DFT results

Within LAK on r2SCAN geometries, an O atom (bonded to 2 In, 1 Ga and 1 Zn; 2.91 Å from the defect) at an O vacancy (charge 0; the missing O was bonded to 1 In and 3 Zn; nearest metals Zn at 1.7 Å, Zn at 1.9 Å, In at 2.0 Å, Zn at 2.5 Å and Ga at 3.5 Å) in am-InGaZnO4 (remark: such values missed their lab check; a learned potential made the glass; it may ionize in a larger cell) is found to have a quadrupole coupling C_Q of ¹⁷O of -3.37 MHz.